formula & case & method & remark & isotropic ¹⁷O HFCC [MHz] & anisotropic part b of the ¹⁷O hyperfine interaction (A∥ = a$_{iso}$ + 2b) [MHz] & ¹⁷O nuclear quadrupole coupling e²Qq/h [MHz] & net spin within the atom's Voronoi cell [electrons] \\
\hline
corundum (alumina) & osmium incorporated on the aluminum sublattice, charge -2, spin 1/2, about C1 symmetry, nucleus: O with 4 Al at 1.84 to 2.01 Å, 3.2 Å from the atom with the most spin & PBEsol on HSE06 geometries & this charge is never the stable one & -15.7 & -0.70 & 1.91 & 0.008 \\